{"formula": "Ag₂CdGeS₄", "sg": "I4̄", "xc": "HSE", "lattice constant a [Å]": 5.819, "lattice constant c [Å]": 11.02, "density [g/cm³]": 4.709, "mean distance to the nearest neighbour [Å]": 2.357, "shortest distance from Ag to its first shell of neighbours [Å]": 2.553, "longest distance from Ag to its first shell of neighbours [Å]": 2.609, "measured": "Ag2CdGeS4 (orthorhombic): density = 4.827 g/cm³ (calculated from X-ray cell)"}
{"formula": "TlAl₃P₄", "sg": "P3m1", "xc": "PET-OMat-S (machine-learned potential)", "shear modulus (Hill average) [GPa]": 39.62, "Young's modulus (Hill average) [GPa]": 100.5, "elastic constant C11 [GPa]": 127.2, "elastic constant C12 [GPa]": 50.67, "elastic constant C13 [GPa]": 36.93, "elastic constant C33 [GPa]": 148.5}
{"formula": "ordered In₀.₂Ga₀.₆Al₀.₂N", "sg": "R3m", "case": "biaxially strained by +1.6% in the (0001) plane", "xc": "LDA", "calculated band gap [eV]": 0.85}
{"formula": "CaCd₂ZnSe₄", "sg": "R3m", "case": "pressurized to 1 GPa", "xc": "PET-MAD-S 1.6 (machine-learned potential)", "volume [Å³/atom]": 28.2}
{"formula": "RuPt", "sg": "Pmma", "case": "on the lattice of RuRh", "xc": "r²SCAN", "phonon-limited resistivity at 300 K [μΩ cm]": 15.8}
{"formula": "ordered Sn₀.₅Ge₀.₂₅Si₀.₂₅", "sg": "Pmm2", "case": "pressurized to 2 GPa", "xc": "mBEEF", "volume [Å³/atom]": 26.9}
{"formula": "MgCd4Se5", "sg": "I-4", "xc": "PET-OMAD-S+D3(BJ) (machine-learned potential)", "shear modulus (Hill average) [GPa]": 12.83, "Young's modulus (Hill average) [GPa]": 35.71, "elastic constant C11 [GPa]": 68.58, "elastic constant C12 [GPa]": 45.88, "elastic constant C13 [GPa]": 50.28, "elastic constant C33 [GPa]": 63.68}
{"formula": "CsRb2InCl4", "sg": "P2/m", "xc": "PET-OMat-S (machine-learned potential)", "elastic Debye temperature [K]": 147.5}
{"formula": "MgZnGeS₄", "sg": "I4̄", "xc": "HSE", "calculated band gap [eV]": 3.55}
{"formula": "SrMgPt₂Si₂", "sg": "P3̄m1", "xc": "TM", "energy of formation [eV/atom]": -0.80}
{"formula": "RbKCa2Sb2", "sg": "P4mm", "xc": "PET-OMat-S (machine-learned potential)", "lowest optical phonon at the zone centre (negative if imaginary) [cm⁻¹]": 46.48, "mean lattice thermal conductivity at 300 K [W/(m K)]": 0.904, "lattice thermal conductivity across the c axis at 300 K [W/(m K)]": 1.113, "lattice thermal conductivity along the c axis at 300 K [W/(m K)]": 0.484, "mean lattice thermal conductivity at 300 K with a single isotope of each element [W/(m K)]": 0.915}
{"formula": "Zn₆SeSTe₄", "sg": "I222", "xc": "HSE", "calculated smallest direct gap [eV]": 1.291}
{"formula": "AlPOTe2Se", "sg": "P1", "xc": "MACE-MPA-0 (machine-learned potential)", "energy of formation [eV/atom]": -0.72}
{"formula": "Pt3Ir3GeSi2", "sg": "P-62m", "xc": "GGA-PBEsol", "volume [Å³/atom]": 14.4}
{"formula": "Mg₂CdO₃", "sg": "P3̄m1", "case": "biaxially strained by -1.6% in the (101̄0) plane", "xc": "r²SCAN", "remark": "without LO-TO splitting", "top optical phonon [cm-1]": 617}
{"formula": "CsRbHfBr6", "sg": "I-4", "xc": "r²SCAN", "birefringence (extraordinary less ordinary index)": 0.000}
{"formula": "Sc2Te", "sg": "P63mc", "xc": "LDA", "calculated band gap [eV]": 0.00}
{"formula": "ScZnGa5", "sg": "P4/mmm", "case": "on the lattice of YZnGa5", "xc": "GGA-PBEsol", "density of states within about 0.2 eV of the Fermi level [states/eV per atom]": 0.346}
{"formula": "Cs₂ThBr₅I", "sg": "I4mm", "case": "uniaxial [100] strain of +1.6%, laterally clamped", "xc": "HSE", "calculated smallest direct gap [eV]": 4.867, "energy relative to the unstrained cell [meV/atom]": 0.368, "uniaxial stress, positive in tension [GPa]": 0.166}
{"formula": "Zr₂NiGe", "sg": "P2₁/m", "xc": "r²SCAN+rVV10", "energy of formation [eV/atom]": -0.72}
{"formula": "ordered Sn₀.₅Ge₀.₂₅Si₀.₂₅O₂", "sg": "C2/m", "xc": "AM05", "volume [Å³/atom]": 10.4}
{"formula": "Mo₂CuRh", "sg": "P4/mmm", "case": "constrained to the Mo₂IrRh lattice", "xc": "r²SCAN", "mean distance to the nearest neighbour [Å]": 2.741, "mean distance from the Cu site to its 12 nearest neighbours [Å]": 2.744}
{"formula": "BeCd3Se4", "sg": "I-42m", "xc": "N12", "remark": "without LO-TO splitting", "top optical phonon [cm-1]": 482}
{"formula": "ordered TaTe₁.₅Se₀.₅", "sg": "P3̄m1", "xc": "HSEsol", "density of states within about 0.4 eV of the Fermi level [states/eV per atom]": 0.448}